Simulation summary

Compound; System; Theory; Q_Bader of Ti (ground state) [e]; q_Bader(Ti) with the core hole (hole charge included) [e]
clean (101)-oriented anatase-type TiO2 surface; "surface Ti atom (bonded to 5 O, and to F of the adsorbate; 0.8 Å below the adsorbate-free surface's top heavy atom) beside intact adsorbed HF, coverage 0.86 per nm²"; r²SCAN on r²SCAN+rVV10 geometries; 2.29; 2.10